Calculated properties

We ran r2SCAN+rVV10 on the etch step H2O2(g) → H2O (near the surface, with no covalent bond to it) + O (on its neighbour Ge and the site's own Si), with the surface's Ge-Si parted (the first reaction of H2O2 near the Si-Ge dimer bond of (*Ge)2(*GeH)SiH) on Si0.5Ge0.5(100)-(2×1), with one H on each dimer atom (at a site where one Si atom starts bonded to H at 1.49, Ge at 2.38, Ge at 2.39, Ge at 2.44 Å, 1.22 nm² cell) (remark: one random arrangement of the alloy) and found that its r‡(O-O), bond cleaved in the reaction is 1.70 Å and its lower limit of the imaginary vibrational frequency at the transition state is 400 cm-1.